formula & symmetry & system & method & energy of substitution [eV] \\
\hline
AuCu4Sn & F-43m & Si substituting for Sn, 1 in 4 & PET-OMAD-S (machine-learned potential) & 0.45 \\